Computed values

formula	space group	functional	compression modulus [GPa]
Ti2CrTc3	Cmmm	r2SCAN	227
GaAl3Ge4As4O24	Pmm2	r2SCAN+rVV10	251
Cd2ScIn5O10F2	I212121	r2SCAN+rVV10	154
Mg2Cu3Si	P6_3/mmc	r2SCAN	110
RbY21Ni14Si14Cl14	P-3	r2SCAN+rVV10	24
Li3Ti3V5Co8Si8	R3m	r2SCAN	188
MgSi7P2	I-4m2	r2SCAN	89
FeAsO4	P3_121	r2SCAN+rVV10	28
ScRh3Ge2	P6_3/mmc	r2SCAN	177
Sc2Nb2AlC2Cl	P6_3/mmc	r2SCAN	137
ScGaW3O12	P2_13	PBEsol	42
RhSn10Ge4AsO32	Fmmm	r2SCAN	217